DFT results

[r2SCAN] glassy FeCoNbSi (atomic ratio Fe:Co:Nb:Si = 52:21:10:17) (remark: a learned potential made the glass): mass density = 7.493 g/cm^3, average coordination number Z = 12.5, average bond length d_avg = 2.603 Å, formation energy = -0.0649 eV/atom
[r²SCAN+rVV10] GeAsSbS glass (atomic ratio Ge:As:Sb:S = 10:18:31:41) (remark: a learned potential made the glass): mass density = 4.306 g/cm^3, elastic modulus = 23.8 GPa, average coordination number Z = 2.71, average bond length d_avg = 2.501 Å, formation energy = -0.101 eV/atom
[r²SCAN+rVV10] amorphous Ge14Te86 (remark: a learned potential made the glass): mass density = 5.532 g/cm^3, elastic modulus = 19.1 GPa, average coordination number Z = 2.46, formation energy = 0.0929 eV/atom
[r²SCAN+rVV10] GeTeSe glass (atomic ratio Ge:Te:Se = 39:40:21) (remark: a learned potential made the glass): mass density = 5.104 g/cm^3, elastic modulus = 25.4 GPa, average coordination number Z = 2.78, average bond length d_avg = 2.572 Å, formation energy = -0.0279 eV/atom
[r²SCAN+rVV10] Hf17.5La10.2Al8.8O63.5 glass (remark: a learned potential made the glass): mass density = 7.201 g/cm^3, elastic modulus = 119 GPa, mean cation coordination number = 6.04, average bond length d_avg = 2.175 Å, formation energy = -3.64 eV/atom
[r²SCAN+rVV10] In15.1Sn9.7Ge6.5Si4.7O64.2 glass (remark: a learned potential made the glass): mass density = 5.868 g/cm^3, elastic modulus = 102 GPa, mean cation coordination number = 5.33, average bond length d_avg = 2.025 Å, formation energy = -1.92 eV/atom
[r²SCAN+rVV10] amorphous Si66B34 oxynitride with 13% N (remark: a learned potential made the glass): mass density = 2.148 g/cm^3, elastic modulus = 65.0 GPa, mean cation coordination number = 3.65, average bond length d_avg = 1.570 Å, formation energy = -2.55 eV/atom
[r²SCAN+rVV10] Hf17.7Ta8.2Al4.6Si2.3O67.3 glass (remark: a learned potential made the glass): mass density = 7.826 g/cm^3, elastic modulus = 124 GPa, mean cation coordination number = 5.76, average bond length d_avg = 2.016 Å, formation energy = -3.40 eV/atom
[r²SCAN+rVV10] Zr21.4La6.9Ta3.1Y3.1O65.5 glass (remark: a learned potential made the glass): mass density = 5.917 g/cm^3, elastic modulus = 120 GPa, mean cation coordination number = 6.60, average bond length d_avg = 2.225 Å, formation energy = -3.66 eV/atom
[r²SCAN+rVV10] Hf24Zr7Si2.3O66.7 glass (remark: a learned potential made the glass): mass density = 8.084 g/cm^3, elastic modulus = 140 GPa, mean cation coordination number = 6.25, average bond length d_avg = 2.088 Å, formation energy = -3.65 eV/atom
[r²SCAN+rVV10] Si32.9Ca8.2O28.2N30.6 glass (remark: a learned potential made the glass): mass density = 2.842 g/cm^3, elastic modulus = 139 GPa, mean cation coordination number = 4.43, average bond length d_avg = 1.913 Å, formation energy = -2.01 eV/atom
[r²SCAN+rVV10] Hf31.4Al2.4O66.3 glass (remark: a learned potential made the glass): mass density = 9.236 g/cm^3, elastic modulus = 157 GPa, mean cation coordination number = 6.40, average bond length d_avg = 2.098 Å, formation energy = -3.70 eV/atom
[r²SCAN+rVV10] GeSbTeSe glass (atomic ratio Ge:Sb:Te:Se = 13:9:71:7) (remark: a learned potential made the glass): mass density = 5.481 g/cm^3, elastic modulus = 19.1 GPa, average coordination number Z = 2.46, average bond length d_avg = 2.730 Å, formation energy = 0.0393 eV/atom
[r²SCAN+rVV10] amorphous Sb34Te66 (remark: a learned potential made the glass): mass density = 5.916 g/cm^3, elastic modulus = 22.4 GPa, average coordination number Z = 2.58, average bond length d_avg = 2.900 Å, formation energy = 0.00921 eV/atom
[r²SCAN+rVV10] Si30.3Zn4.5O65.2 glass (remark: a learned potential made the glass): mass density = 2.465 g/cm^3, elastic modulus = 60.4 GPa, mean cation coordination number = 3.92, average bond length d_avg = 1.654 Å, formation energy = -2.83 eV/atom
[r²SCAN+rVV10] Si24.1Mg6.9La5.5O63.4 glass (remark: a learned potential made the glass): mass density = 3.240 g/cm^3, elastic modulus = 76.7 GPa, mean cation coordination number = 4.59, average bond length d_avg = 1.912 Å, formation energy = -3.10 eV/atom
[r²SCAN+rVV10] GeSbTeSe glass (atomic ratio Ge:Sb:Te:Se = 14:29:13:44) (remark: a learned potential made the glass): mass density = 5.172 g/cm^3, elastic modulus = 20.5 GPa, average coordination number Z = 2.68, average bond length d_avg = 2.628 Å, formation energy = -0.124 eV/atom
[r²SCAN+rVV10] Sn16.4Zn14.5W5.5O63.6 glass (remark: a learned potential made the glass): mass density = 6.466 g/cm^3, elastic modulus = 103 GPa, mean cation coordination number = 5.22, average bond length d_avg = 2.010 Å, formation energy = -1.81 eV/atom
[r²SCAN+rVV10] amorphous Sn73Si14In13 oxide (remark: a learned potential made the glass): mass density = 6.048 g/cm^3, elastic modulus = 111 GPa, mean cation coordination number = 5.62, average bond length d_avg = 2.036 Å, formation energy = -1.90 eV/atom
[r²SCAN+rVV10] Hf19.3Nb6.6Ti3.6Al3.3O67.2 glass (remark: a learned potential made the glass): mass density = 7.263 g/cm^3, elastic modulus = 136 GPa, mean cation coordination number = 6.09, average bond length d_avg = 2.048 Å, formation energy = -3.44 eV/atom
[r2SCAN] glassy CoYP (atomic ratio Co:Y:P = 62:22:16) (remark: a learned potential made the glass): mass density = 6.747 g/cm^3, average coordination number Z = 11.6, average bond length d_avg = 2.721 Å, formation energy = -0.341 eV/atom
[r²SCAN+rVV10] Al26.2La19O29.1N25.8 glass (remark: a learned potential made the glass): mass density = 4.811 g/cm^3, elastic modulus = 109 GPa, mean cation coordination number = 4.95, average bond length d_avg = 2.198 Å, formation energy = -2.45 eV/atom
[r2SCAN] glassy NiAlTa (atomic ratio Ni:Al:Ta = 63:29:8) (remark: a learned potential made the glass): mass density = 8.170 g/cm^3, average coordination number Z = 12.2, average bond length d_avg = 2.567 Å, formation energy = -0.360 eV/atom
[r2SCAN] glassy FeBP (atomic ratio Fe:B:P = 69:7:24) (remark: a learned potential made the glass): mass density = 6.842 g/cm^3, average coordination number Z = 11.6, average bond length d_avg = 2.504 Å, formation energy = -0.134 eV/atom